DFT results

* (100)-oriented Ba$_{2}$I$_{2}$MgS$_{2}$ surface (I4/mmm), 7.4 Å film: r²SCAN surface energy γ 0.5 J m⁻²
* Mo$_{2}$Nb$_{2}$O$_{11}$ (R$\bar{3}$m), free-standing 2D crystal, 2 layers: MS2 E$_{vac}$ − E$_{CBM}$ 6.3 eV
* N$_{2}$NbTa (P$\bar{3}$m1), S$_{N}$, 25% S: GGA-PBEsol near-Fermi-level density of states (DOS, window half-width ≈ 0.4 eV) 0.418 states/eV per atom
* (10$\bar{1}$0)-oriented CuNi$_{3}$Y$_{2}$ surface (P6$_{3}$/mmc), 4.4 Å film: N12 work function Φ 2.9 eV
* AuCaZn$_{2}$, slab model of the (010) surface, about 10 Å thick (on the ordered crystal's own axes), with Mg for the outermost Ca: GGA-PBEsol average nearest-neighbor distance 2.641 Å, vertical distance between the top and bottom atoms 7.537 Å, distance from a substituted site to the nearest host atom in the film 2.750 Å
* Cd$_{2}$O$_{6}$SbY (R3), Sn$_{Sb}$, 1 in 4: LDA (remark: doubtful: the moment doesn't fit the electron count, so bands are partly filled on this k-mesh) net spin magnetization integrated over the cell 0.868 μB, largest on-site spin moment 0.096 μB
* NbPtS$_{4}$ (P2/m): rev-vdW-DF2 (remark: doubtful: the cell and its end members may not have kept one structure) mixing enthalpy with respect to P$\bar{3}$m1 PtS$_{2}$ and P$\bar{3}$m1 NbS$_{2}$ 144.0 meV atom⁻¹
* AlB2-type hafnium diboride (P6/mmm), W$_{Hf}$, 1 in 8: GGA-PBEsol ΔE$_{sub}$ 2.7 eV
* GeIrTi (P$\bar{6}$m2): MACE-MPA-0 (machine-learned potential) lowest ω$_{opt}$(Γ) (< 0 if imaginary) 91.77 cm^-1
* Hf2PdCu2 (P4/mbm), (100) surface, 3.4 Å film: r2SCAN+D3(BJ)-ATM (remark: doubtful) near-Fermi-level density of states (DOS, window half-width ≈ 0.2 eV) 0.913 states/eV per atom
* TaAs (I41md), Pb substituting for As, 1 in 18: HSE calculated E$_{LUMO}$ − E$_{HOMO}$ 0.000 eV
* Zr4CoPt (I422), (100) surface, 13.0 Å film: GGA-PBEsol surface energy γ 2.0 J m⁻²
* AlCo$_{2}$Si, slab model of the (110) surface, about 8 Å thick (on the ordered crystal's own axes), with In for the outermost Al: GGA-PBEsol average nearest-neighbor distance 2.353 Å, vertical distance between the top and bottom atoms 6.698 Å, distance from a substituted site to the nearest host atom in the film 2.624 Å
* BiSiTe$_{3}$, V$_{Te}^{0}$ in a sheet, 30-atom cell: HISS E$_{vac}$ − E$_{CBM}$ 4.2 eV
* (11$\bar{2}$0)-oriented La$_{2}$NiO$_{6}$Zn surface (R$\bar{3}$), 8.2 Å film: GGA-PBEsol E$_{vac}$ − E$_{CBM}$ 5.6 eV
* Br$_{6}$CdNa$_{2}$Sn (R3), V$_{Br}^{0}$ (site 2 of 2), 30-atom cell: r²SCAN net spin magnetization integrated over the cell 1 μB, largest on-site spin moment 0.337 μB
* (010)-oriented CaClCs$_{2}$I$_{3}$ surface (Immm), 15.1 Å film: GGA-PBEsol valence band maximum below the vacuum level 5.5 eV
* GeTe, As substituting for Te (2-fold site) in a sheet, 1 in 16: GGA-PBEsol work function Φ 4.6 eV
* Co$_{3}$Ge$_{4}$IrTi$_{4}$ (Pm): GGA-PBEsol calculated VBM–CBM gap 0.0 eV
* CdCs$_{4}$F$_{8}$Fe (Cmmm): HSE cell volume per atom 21 Å³ per atom
* CuGa$_{2}$LaZn (I$\bar{4}$m2), Co$_{Cu}$, 1 in 5: GGA-PBEsol ΔE$_{sub}$ 0.5 eV
* (001)-oriented Al$_{2}$CNb$_{3}$ surface (P4$_{1}$32), 7.1 Å film: r²SCAN calculated VBM–CBM gap 0.0 eV
* B$_{2}$GaTa$_{5}$ (Fmmm), Ga$_{Ta}^{0}$ (3-fold site), 32-atom cell, from the pure elements: vdW-DF-cx (remark: doubtful: it includes the strain energy of another functional's geometry) formation enthalpy 2.3 eV
* In$_{3}$O$_{4}$ (I4$_{1}$/amd), Si$_{In}$ (4-fold site), 1 in 12: LDA near-Fermi-level density of states (DOS, window half-width ≈ 0.4 eV) 0.151 states/eV per atom